Simulation summary

HSE06 hybrid DFT predicts that the O–vacancy complex (O<sub>C</sub>–V<sub>Si</sub>) in 3C-SiC (space group F-43m) (3C polytype, charge 0, spin 1, about C3v symmetry, nucleus: Si with 4 C at 1.88 to 1.89 Å, 4.65 Å from the atom with the most spin, mean of 3 alike) (remark: the isotropic part lacks core polarization) has an eigenvalue of A(²⁹Si) closest to zero of -0.98 MHz, a middle principal silicon-29 HFC value by magnitude of -1.04 MHz and a largest-magnitude principal value of the ²⁹Si hyperfine tensor of -2.02 MHz.

HSE06 hybrid DFT predicts that As on Si's site next to a vacancy of Si in diamond cubic Si (space group Fd-3m) (charge 0, spin 1/2, about Cs symmetry, nucleus: Si with 4 Si at 2.35 to 2.36 Å, 3.83 Å from the atom with the most spin, mean of 2 alike) (remark: the isotropic part lacks core polarization) has an eigenvalue of A(²⁹Si) closest to zero of -23.2 MHz, a middle principal silicon-29 HFC value by magnitude of -24.1 MHz and a largest-magnitude principal value of the ²⁹Si hyperfine tensor of -38.0 MHz.

HSE06 hybrid DFT predicts that the C–H complex (C<sub>Si</sub>–H<sub>i</sub>) in alpha-quartz SiO<sub>2</sub> (charge 0, spin 1/2, about C1 symmetry, nucleus: Si with 4 O at 1.61 to 1.65 Å, 2.66 Å from the atom with the most spin) (remark: this charge is never the stable one; the isotropic part lacks core polarization) has an eigenvalue of A(²⁹Si) closest to zero of -8.66 MHz, a middle principal silicon-29 HFC value by magnitude of -8.86 MHz and a largest-magnitude principal value of the ²⁹Si hyperfine tensor of -13.9 MHz.

HSE06 hybrid DFT gives Fe incorporated on the Si sublattice (Fe<sub>Si</sub>) in β-Si<sub>3</sub>N<sub>4</sub> (charge 0, spin 2, about Cs symmetry, nucleus: Si with 4 N at 1.73 Å, 3.05 Å from the atom with the most spin) (remark: the ground state is unsure; the isotropic part lacks core polarization) an eigenvalue of A(²⁹Si) closest to zero of -2.86 MHz, a middle principal silicon-29 HFC value by magnitude of -2.97 MHz and a largest-magnitude principal value of the ²⁹Si hyperfine tensor of -4.69 MHz.